## B2NP (P3m1), at 1.5 GPa
r2SCAN+D3(BJ) results
DOS within ~0.4 eV of EF: 0.229 states/eV per atom

## ScHfMo2Ga2 (Amm2), +3% uniaxial strain along [010], other dimensions held
DFT-PBE results
remark: doubtful: the average over energy may be far from the value at the Fermi level itself, and can even change the other way
DOS within ~0.4 eV of EF: 0.727 states/eV per atom